Calculated properties

compound	symmetry	system	method	remark	result	experimental value
MgZnO2	R-3m	+1.5% uniaxial deformation along [11-20]	mBJ	-	computed band gap 4.06 eV	Mg0.5Zn0.5O (alloy): band gap 4.5 eV (film, metastable solid solution)
AuLi2AsSe4	P-42m	lattice parameters set to AuLi2AsS4 values	SevenNet-l3i5 (machine-learned potential)	-	lowest optical phonon at the zone centre (negative if imaginary) -42.51 cm⁻¹	-
TaGa	P4/mmm	-	PW91	-	density of states within about 0.2 eV of the Fermi level 0.430 states/eV per atom; mean Fermi velocity 6.141 10⁵ m/s	-
Ta5NbRu6	C2/m	external pressure of 2 GPa	PET-OMAD-S (machine-learned potential)	-	volume 15.4 Å³/atom	-
PbSiC2	I-42d	-	MS2	doubtful: it includes the strain energy of another functional's geometry	energy of formation 0.64 eV/atom	-
CoNiSi4	P4/mmm	-	r²SCAN	-	lowest optical phonon at the zone centre (negative if imaginary) 192.4 cm⁻¹	-
Y6ScInN8	C2/m	-	DFT-LDA	-	volume 13.4 Å³/atom	-
GeSe2	-	atomically thin sheet, under an in-plane biaxial strain of +1.6%	GGA-PBEsol	-	density of states within about 0.2 eV of the Fermi level 0.280 states/eV per atom; energy relative to the unstrained cell 5.514 meV/atom; mean in-plane stress, positive in tension 1.451 N/m	-